Calculated properties

We ran r2SCAN+rVV10 on a slab model of the monoclinic Hf0.5Zr0.5O2 (-111) surface (P21/c, free-standing, 8 cation layers) (hafnium planes alternating with zirconium planes, each surface having 4 oxygen atom(s) per 44 Å² cell replaced with 2 fluorine atoms apiece) (remark: not checked against measurements) and found that its mean cation Bader charge in cation layer 1 (counted from the surface, mean of both faces) is 2.73 e, its mean cation Bader charge in cation layer 2 (counted from the surface, mean of both faces) is 2.68 e, its mean cation Bader charge in cation layer 3 (counted from the surface, mean of both faces) is 2.66 e and its mean cation Bader charge in cation layer 4 (counted from the surface, mean of both faces) is 2.67 e.